First-principles data

1. an O vacancy with added S near the interface of amorphous Al2O3 on amorphous SiO2, 0.6 Å into the amorphous Al2O3 from interface 1: HISS (remark: one site in one model; not checked against measurements) energy gain on capture of a free S atom (positive if bound) without change of the charge state +1 3.29 eV, energy gain on capture of a free S atom (positive if bound) without change of the charge state 0 4.22 eV, S binding energy with EF at the conduction band edge of a-Al2O3 (free-atom reference, positive = bound) 4.22 eV
2. Si(100)-(2×1) with every dimer capped by one OH and one H, the OH groups aligned on one side of the row, N atom (in a molecule with no bond to the surface; bonded to 3 H; accepting an H bond from O, donating an H bond to O) of intact adsorbed NH3, coverage 0.85 per nm²: r²SCAN on r²SCAN+rVV10 geometries (remark: the surface is metastable, as it has a lower form) Bader atomic charge q(N) in the electronic ground state -1.28 e, Bader charge on N in the core-hole state, including the charge of the hole -1.32 e, change in adsorbate Bader electron population from the ground state to the core-hole state (overestimates electron transfer) 0.16